compound & space group & system & theory & remark & result & measured \\
\hline
GaAs & - & vacancy-sulfur pair (VAs–SAs) & HSE & the host may rearrange around S_As–v_As(0); S_As–v_As can rearrange into a lower defect & M_tot (q = 0) 0 Bohr magnetons & - \\
CuAgPSe₄ & I4̄ & (101) surface plane, terminated by half a layer of Se over Se and Cu & r2SCAN+rVV10 & - & work function φ 5.4 eV & - \\
C22H24O16Pr2 & P-1 & - & r2SCAN+rVV10 & 4f levels left out & layer exfoliation energy 23.5 meV/Å^2; exfoliation energy 26 meV atom⁻¹; monolayer ionization potential 6.45 eV; monolayer electron affinity χ 2.57 eV & - \\
Al₂Ca₃P₄ & C2/c & substitutional nickel impurity at the aluminum site (NiAl) & r2SCAN with HSE06 band edges & - & (+1/0) defect level above the top of the valence band 0.26 eV; (+1/0) defect level below the bottom of the conduction band 1.67 eV; (0/-1) defect level above the top of the valence band 0.51 eV; (0/-1) defect level below the bottom of the conduction band 1.42 eV; (-1/-2) defect level above the top of the valence band 1.22 eV; (-1/-2) defect level below the bottom of the conduction band 0.71 eV & - \\
NaCl-type NaBr & - & (210) surface plane, terminated by half a layer of NaBr over NaBr & r2SCAN+rVV10 & - & surface energy 0.3 J m⁻² & NaBr (Fm-3m): surface energy 0.178 J/m² ((001) face, extrapolated to 0 K, cleavage or contact angle) \\
cubic Sc2O3 & Ia-3 & Mg on Sc's site next to Mg on Sc's site & PBE0 & - & association energy (energy cost of separating the pair) for (Mg(Sc)–Mg(Sc))× from Mg(Sc)× + Mg(Sc)× 0.98 eV; association energy (energy cost of separating the pair) for (Mg(Sc)–Mg(Sc))′′ from Mg(Sc)′ + Mg(Sc)′ -0.35 eV & - \\
ZrS₃ & P2₁/m & neutral zirconium vacancy (VZr), Zr-rich conditions & r2SCAN+rVV10 & - & formation enthalpy 8.5 eV & - \\
SrGa2As2 & P2/m & Sn on As's site, site 2n at 0.26 0.5 0.53 & HSE & - & (0/-1) defect level above the top of the valence band 0.01 eV; (0/-1) defect level below the bottom of the conduction band 0.81 eV & - \\